Calculated properties

r2SCAN+rVV10 on rev-vdW-DF2 geometries run on clean molybdenum (110) surface, ordered monolayer of the sulfonic acid C10H5F17O3S (R-SO3H → RSO3* + ½ H2, R = 1H,1H,2H,2H-perfluorodecyl), packing density 2.86 molecules/nm², 1 per supercell (remark: not checked against measurements) finished: average reaction energy per adsorbate (uncoated surface and gas as reference, negative = favourable) = -3.45 eV, substrate work function before coating = 4.76 eV